{"formula": "dissociation of Ni(CO)(PF3)⁺ into Ni(PF3)⁺ and CO in the gas phase", "xc": "ωB97M-V//ωB97X-D3(BJ)", "remark": "not checked against measurements; far from the other functionals; the double hybrid and the other functionals disagree", "D(0 K) [eV]": 1.50}
{"formula": "reaction CrO2I2⁺(g, rearranged) → CrOI2(g) + O⁺(g)", "xc": "ωB97M-V//ωB97X-D3(BJ)", "remark": "not checked against measurements; unsure, as CCSD(T) disagrees; the double hybrid and the other functionals disagree", "D(0 K) [eV]": 7.93}
{"formula": "gas-phase dissociation GeMeF2⁻ → GeF2 + CH3⁻", "xc": "ωB97M-V//ωB97X-D3(BJ)", "remark": "not checked against measurements", "D(0 K) [eV]": 3.41}
{"formula": "gas-phase dissociation SiMe2⁺ → SiMe + CH3⁺", "xc": "ωB97M-V//ωB97X-D3(BJ)", "remark": "not checked against measurements", "D(0 K) [eV]": 5.21}
{"formula": "dissociation of gaseous TaHCl⁺ into TaH and Cl⁺", "xc": "ωB97M-V//ωB97X-D3(BJ)", "remark": "not checked against measurements; includes a large, rough spin-orbit shift; a ground state's spin is unsure", "D(0 K) [eV]": 10.26}
{"formula": "dissociation of gaseous LaF3⁺ into LaF2 and F⁺", "xc": "ωB97M-V//ωB97X-D3(BJ)", "remark": "not checked against measurements", "D(0 K) [eV]": 12.49}
{"formula": "PCl2⁺ + Cl dissociation pathway of isolated PCl3⁺", "xc": "ωB97M-V//ωB97X-D3(BJ)", "remark": "not checked against measurements", "D(0 K) [eV]": 2.03}
{"formula": "the gas-phase dissociation ZnMePh⁺ → ZnMe⁺ + Ph", "xc": "ωB97M-V//ωB97X-D3(BJ)", "remark": "not checked against measurements", "D(0 K) [eV]": 2.22}
{"formula": "the gas-phase dissociation Al(SH)2⁻ → Al(SH)⁻ + SH", "xc": "ωB97M-V//ωB97X-D3(BJ)", "remark": "not checked against measurements", "D(0 K) [eV]": 4.04}
{"formula": "gas-phase dissociation Zn(tBu)2⁺ → Zn(tBu) + tBu⁺", "xc": "ωB97M-V//ωB97X-D3(BJ)", "remark": "not checked against measurements", "D(0 K) [eV]": 1.66}
{"formula": "gas-phase dissociation Ru(allyl)Br⁺ → Ru(allyl) + Br⁺", "xc": "ωB97M-V//ωB97X-D3(BJ)", "remark": "not checked against measurements; a ground state's spin is unsure", "D(0 K) [eV]": 7.30}
{"formula": "gas-phase dissociation Ti(iPr)Cl3⁺ → Ti(iPr)Cl2 + Cl⁺", "xc": "ωB97M-V//ωB97X-D3(BJ)", "remark": "not checked against measurements", "D(0 K) [eV]": 8.25}
{"formula": "formation of the NH2⁻ fragment ion from gas-phase AlF(NH2)2⁻ by neutral loss of AlF(NH2)", "xc": "ωB97M-V//ωB97X-D3(BJ)", "remark": "not checked against measurements; the ion is at best metastable", "D(0 K) [eV]": 3.74}
{"formula": "dissociation of gaseous RuOF4⁺ into RuF4 and O⁺", "xc": "ωB97M-V//ωB97X-D3(BJ)", "remark": "not checked against measurements", "D(0 K) [eV]": 4.78}
{"formula": "gas-phase dissociation VO(OMe)3⁺ → VO(OMe)2⁺ + OCH3", "xc": "ωB97M-V//ωB97X-D3(BJ)", "remark": "not checked against measurements", "D(0 K) [eV]": 2.17}
{"formula": "dissociation of gaseous SbH2(SiH3)⁻ into SbH2⁻ and SiH3", "xc": "ωB97M-V//ωB97X-D3(BJ)", "remark": "not checked against measurements; the ion is at best metastable", "D(0 K) [eV]": 1.01}